Cu1 F6 Pt1 [P-1]; r²SCAN; shear modulus μ 18.2 GPa; Young's modulus of elasticity 48.2 GPa; transverse contraction ratio 0.32; mass density 6.38 g/cm3; modulus of hydrostatic compression 42.3 GPa; universal anisotropic index 1.6
P1 Sc6 Te5 [C2/m]; r²SCAN; shear modulus μ 37.0 GPa; Young's modulus of elasticity 92.9 GPa; transverse contraction ratio 0.26; mass density 5.29 g/cm3; modulus of hydrostatic compression 63.8 GPa; universal anisotropic index 0.28